compound	method	remark	energy of a surface-bond-breaking form relative to the ground-state intact form [eV]
a 3-atom Al cluster on Ru(0001), with a full layer of H in fcc hollows	r2SCAN+rVV10	this method missed its lab check; reactions weren't searched for, so a lower one may exist	-0.13
a 2-atom Ir cluster on monolayer WSe2	r2SCAN+rVV10	this method missed its lab check; reactions weren't searched for, so a lower one may exist	-2.53
4-atom W cluster on TiN(111), with a full layer of O in the places of the next N, and H on one O in three	r2SCAN+rVV10	an idealized termination; this method missed its lab check; reactions weren't searched for, so a lower one may exist	-3.17
Co_3 on low-temperature (α) cristobalite SiO2(101), 4.9 F·nm⁻²	r2SCAN+rVV10	this method missed its lab check; reactions weren't searched for, so a lower one may exist	-0.60
Ni_5 cluster on a 1T-HfS2 monolayer	r2SCAN+rVV10	this method missed its lab check; reactions weren't searched for, so a lower one may exist	-0.17
a 3-atom In cluster on Si(100)-(2×1), with one H on each dimer atom	r2SCAN+rVV10	this method missed its lab check; reactions weren't searched for, so a lower one may exist	-0.35
W5 cluster on a (0001)-oriented α-Al2O3 substrate fluorinated to a surface density of 15.3 bridging F/nm²	r2SCAN+rVV10	this method missed its lab check; reactions weren't searched for, so a lower one may exist	-1.22
m-HfO2(-111)-supported Co_5 cluster (bare support)	r2SCAN+rVV10	this method missed its lab check; reactions weren't searched for, so a lower one may exist	-0.01
Ta_4 on clean β-Mo2N(001)	DFT (PBEsol)	the same calculation in r2SCAN+rVV10 missed its lab check; reactions weren't searched for, so a lower one may exist	-0.87
4-atom Ni cluster on the Al(111) surface	r2SCAN+rVV10	this method missed its lab check; reactions weren't searched for, so a lower one may exist	-2.75
a 2-atom Co cluster on θ-TaN(0001), with a full layer of NH in the places of the next N	DFT (PBEsol)	an idealized termination; the same calculation in r2SCAN+rVV10 missed its lab check; reactions weren't searched for, so a lower one may exist	-1.80